[r2SCAN+rVV10] orthorhombic Bi3 Ca7 N2 (Cmmm): colour parameter L* = 60, a* = -2, b* value = -9, colour coordinate C* (CIELAB) = 9
[DFT-r2SCAN] orthorhombic Al1 Ni2 (Pnma): colour parameter L* = 78, a* = 1, b* value = 10, colour coordinate C* (CIELAB) = 10
[DFT-r2SCAN] tetragonal Au1 In8 La2 (P4/mmm): colour parameter L* = 87, a* = -1, b* value = 4, colour coordinate C* (CIELAB) = 4
[DFT-r2SCAN] Y2ZnAl (Fm-3m): colour parameter L* = 79, a* = 0.00, b* value = 1, colour coordinate C* (CIELAB) = 1
[DFT-r2SCAN] tetragonal Ag1 Au3 Ba2 In4 (P-4m2): colour parameter L* = 85, a* = 0.00, b* value = 5, colour coordinate C* (CIELAB) = 5
[DFT-r2SCAN] tetragonal Al3 Co2 V1 (P4/mmm): colour parameter L* = 80, a* = -1, b* value = 6, colour coordinate C* (CIELAB) = 6
[r2SCAN+U] trigonal Cr1 O9 Sr3 V2 (P-3m1): colour parameter L* = 61, a* = -13, b* value = 12, colour coordinate C* (CIELAB) = 18
[DFT-r2SCAN] tetragonal As2 La3 N4 Ta2 (I4/mmm): colour parameter L* = 69, a* = 2, b* value = 3, colour coordinate C* (CIELAB) = 4
[DFT-r2SCAN] hexagonal Au1 Sn2 Sr2 Zn1 (P-6m2): colour parameter L* = 77, a* = -10, b* value = 10, colour coordinate C* (CIELAB) = 14
[DFT-r2SCAN] Li2Ag2Al (C2/m): colour parameter L* = 93, a* = -3, b* value = 6, colour coordinate C* (CIELAB) = 7
[DFT-r2SCAN] rhombohedral La1 Ni1 Rh1 Zn1 (R3m): colour parameter L* = 79, a* = -1, b* value = 1, colour coordinate C* (CIELAB) = 2
[DFT-r2SCAN] tetragonal Mg3 Pd1 Zn2 (P4/mmm): colour parameter L* = 92, a* = 4, b* value = 2, colour coordinate C* (CIELAB) = 4
[DFT-r2SCAN] monoclinic Cu3 Ga1 Y3 (C2/m): colour parameter L* = 81, a* = -1, b* value = 18, colour coordinate C* (CIELAB) = 18
[DFT-r2SCAN] Mg2Ir5GaB2 (P4/mbm): colour parameter L* = 72, a* = 2, b* value = -1, colour coordinate C* (CIELAB) = 2
[DFT-r2SCAN] tetragonal Ag4 Hf1 (I4/m): colour parameter L* = 80, a* = 3, b* value = 5, colour coordinate C* (CIELAB) = 6
[DFT-r2SCAN] MoRhPt6 (C2/m): colour parameter L* = 89, a* = 0.00, b* value = 3, colour coordinate C* (CIELAB) = 3